DFT results

ErPm$_{3}$ (P6$_{3}$/mmc, no. 194) by DFT (r2SCAN) -> D$_{calc}$ 7.26 g/cm³, D(E$_{F}$) 1.22 per eV per atom
Ag$_{5}$Mg (P-62m, no. 189) by DFT (r2SCAN) -> K$_{0}$ 93 GPa
GeNaO$_{4}$Y (Pnma, no. 62) by DFT (r2SCAN) -> shear modulus 49 GPa, E 125 GPa
O$_{12}$Sc$_{2}$Se$_{4}$Sr (P-1, no. 2) by r2SCANh -> E$_{form}$ -1.98 eV atom⁻¹
MoPt2-type Pt$_{2}$V by DFT (r2SCAN) -> largest site-resolved magnetic moment 1.10 μ_B, magnetic polarization J 0.00 T, modulus of the electron spin polarization P(E$_{F}$) 0.00 %, energy gain of the FM state over the most stable alternative spin configuration -49 meV per magnetic atom
Hf$_{7}$Rh$_{3}$ (P4/mmm, no. 123), spin-orbit: if heavy by Eliashberg theory (on r2SCAN's linear response, with PBEsol's spin-orbit correction) -> clean-limit coherence length (r2SCAN, with any SOC correction) 72 nm, relative spread of the superconducting gap over the Fermi surface (r2SCAN, with any SOC correction) 77 %, λ⟨ω²⟩ 125 meV²
L10 MnPd (110) (P4/mmm, no. 123) by DFT (r2SCAN) -> WF 4.11 eV
Bi$_{23}$O$_{40}$Sr$_{7}$ (100) (C2/m, no. 12) by r2SCAN+rVV10 -> specific surface energy 0.19 J/m^2
Mo$_{2}$Ta$_{5}$W$_{5}$ (P4/mmm, no. 123) by DFT (r2SCAN) -> magnetic moment per atom 0.00 μB per atom
AgGa$_{2}$LiTe$_{4}$ (I-4, no. 82) by G0W0 with spin-orbit coupling -> calculated E$_{g}$ 1.92 eV
ScHf2N3 (P-3m1) by DFT (r2SCAN) -> r2SCAN superconducting gap anisotropy on the Fermi surface 55 %, clean-limit coherence length (r2SCAN) 201 nm, London magnetic penetration depth of the defect-free crystal from r2SCAN 35 nm, λ⟨ω²⟩ (r2SCAN) 1008 meV², ω$_{log}$ 29.8 meV
Mo$_{4}$Si$_{3}$V (110) (I4/mcm, no. 140) by DFT (r2SCAN) -> specific surface energy 2.40 J/m^2